DFT-PBE run on K2TaNbO6 in P4mm, -0.75% uniaxial strain along [100] finished: energy difference ΔE with respect to the unstrained lattice = 0.780 meV atom⁻¹, axial stress under uniaxial loading (tensile positive) = -2.394 GPa
PET-OMAD-S (machine-learned potential) run on half-Heusler MgCuBi, under biaxial strain of +2.25% in the (110) plane, other dimensions fixed finished: energy difference ΔE with respect to the unstrained lattice = 8.363 meV atom⁻¹, average of the two in-plane principal stresses (tension taken as positive) = 2.662 GPa
CHGNet 0.3.0 (machine-learned potential) run on sodium zinc fluoride in Pnma, (001) biaxial strain, ε = +3% finished: energy difference ΔE with respect to the unstrained lattice = 7.260 meV atom⁻¹, average of the two in-plane principal stresses (tension taken as positive) = 2.982 GPa
PET-OMAD-S (machine-learned potential) run on Li4SrSe2I2 in P4/mmm, -2% uniaxial strain along [110] finished: energy difference ΔE with respect to the unstrained lattice = 1.582 meV atom⁻¹, axial stress under uniaxial loading (tensile positive) = -0.946 GPa
DFT-PBE run on MgZnSe2 in P3m1, +2.25% strain along the [0001] axis, no transverse cell relaxation finished: energy difference ΔE with respect to the unstrained lattice = 2.623 meV atom⁻¹, axial stress under uniaxial loading (tensile positive) = 1.874 GPa
PET-MAD-S 1.6 (machine-learned potential) run on MoTaAs3 in C2/m, +1% strain along the [100] axis, no transverse cell relaxation finished: energy difference ΔE with respect to the unstrained lattice = 0.964 meV atom⁻¹, axial stress under uniaxial loading (tensile positive) = 1.636 GPa
PET-MAD-S 1.6 (machine-learned potential) run on Sn2SiGe3 in P3m1, (0001) biaxial strain, ε = +2% finished: energy difference ΔE with respect to the unstrained lattice = 7.613 meV atom⁻¹, average of the two in-plane principal stresses (tension taken as positive) = 2.262 GPa
PBE+D3(BJ) run on trigonal selenium in P3221, ε_[1-100] = -4.5%, uniaxial finished: energy difference ΔE with respect to the unstrained lattice = 4.214 meV atom⁻¹, axial stress under uniaxial loading (tensile positive) = -1.210 GPa
SevenNet-0+D3(BJ) (machine-learned potential) run on ZrSn2S6 in C2/m, (001) biaxial strain, ε = -2.25% finished: energy difference ΔE with respect to the unstrained lattice = 9.591 meV atom⁻¹, average of the two in-plane principal stresses (tension taken as positive) = -3.183 GPa
MACE-MPA-0 (machine-learned potential) run on cadmium ferrite in I41/amd, (001) biaxial strain, ε = -1% (remark: doubtful) finished: energy difference ΔE with respect to the unstrained lattice = 1.197 meV atom⁻¹, average of the two in-plane principal stresses (tension taken as positive) = -1.524 GPa
PET-OMat-S (machine-learned potential) run on IrCoNi2Si4 in Pm, (001) biaxial strain, ε = -1.2% finished: energy difference ΔE with respect to the unstrained lattice = 3.403 meV atom⁻¹, average of the two in-plane principal stresses (tension taken as positive) = -3.695 GPa
PET-OMat-S (machine-learned potential) run on molybdenum mononitride in P63/mmc, (10-10) biaxial strain, ε = -1.6% finished: energy difference ΔE with respect to the unstrained lattice = 11.48 meV atom⁻¹, average of the two in-plane principal stresses (tension taken as positive) = -11.67 GPa
PET-OMAD-S (machine-learned potential) run on Pd2GeSi in P21, under biaxial strain of +1.6% in the (001) plane, other dimensions fixed finished: energy difference ΔE with respect to the unstrained lattice = 7.541 meV atom⁻¹, average of the two in-plane principal stresses (tension taken as positive) = 4.939 GPa
MACE-MPA-0 (machine-learned potential) run on AgCu2Sb in P3m1, ε_[11-20] = +0.75%, uniaxial finished: energy difference ΔE with respect to the unstrained lattice = 0.089 meV atom⁻¹, axial stress under uniaxial loading (tensile positive) = 0.226 GPa
AIREBO (force field) run on hexagonal diamond (carbon), (10-10) biaxial strain, ε = -4.5% finished: energy difference ΔE with respect to the unstrained lattice = 110.5 meV atom⁻¹, average of the two in-plane principal stresses (tension taken as positive) = -77.83 GPa
MACE-MPA-0 (machine-learned potential) run on ZrTi3Si4 in Pm, -3% strain along the [010] axis, no transverse cell relaxation finished: energy difference ΔE with respect to the unstrained lattice = 12.06 meV atom⁻¹, axial stress under uniaxial loading (tensile positive) = -8.230 GPa
EAM (force field) run on Zr5CuPb3 in P63/mcm, (0001) biaxial strain, ε = -1% (remark: doubtful: it relaxed to a cell whose proportions differ from the given one's by over 8%) finished: energy difference ΔE with respect to the unstrained lattice = 1.229 meV atom⁻¹, average of the two in-plane principal stresses (tension taken as positive) = -0.769 GPa
PET-OMat-S (machine-learned potential) run on DyCeFe2Si2 in P4mm, +1% biaxial strain in the (001) plane finished: energy difference ΔE with respect to the unstrained lattice = 2.265 meV atom⁻¹, average of the two in-plane principal stresses (tension taken as positive) = 2.009 GPa
GFN1-xTB (tight binding) run on MoSSe in P-6m2, (0001) biaxial strain, ε = -2.4% (remark: doubtful: it relaxed to a cell whose proportions differ from the given one's by over 8%) finished: energy difference ΔE with respect to the unstrained lattice = 12.04 meV atom⁻¹, average of the two in-plane principal stresses (tension taken as positive) = -4.413 GPa
DFT (LDA) run on Ag2InGaTe4 in Fmm2, ε_[010] = +3.6%, uniaxial finished: energy difference ΔE with respect to the unstrained lattice = 5.111 meV atom⁻¹, axial stress under uniaxial loading (tensile positive) = 1.488 GPa
DFT-PBEsol run on CdZn3S3Se in P3m1, (0001) biaxial strain, ε = +1.5% finished: energy difference ΔE with respect to the unstrained lattice = 3.410 meV atom⁻¹, average of the two in-plane principal stresses (tension taken as positive) = 1.855 GPa
GFN1-xTB (tight binding) run on B20 CoSi in P213, +3% biaxial strain in the (001) plane finished: energy difference ΔE with respect to the unstrained lattice = 19.72 meV atom⁻¹, average of the two in-plane principal stresses (tension taken as positive) = 8.511 GPa
DFT-PBEsol run on cubic SrNbO3, (001) biaxial strain, ε = +2.4% (remark: doubtful) finished: energy difference ΔE with respect to the unstrained lattice = 16.93 meV atom⁻¹
DFT-PBEsol run on SiO2 in P6422, -1.5% uniaxial strain along [1-100] finished: energy difference ΔE with respect to the unstrained lattice = 1.280 meV atom⁻¹, axial stress under uniaxial loading (tensile positive) = -1.794 GPa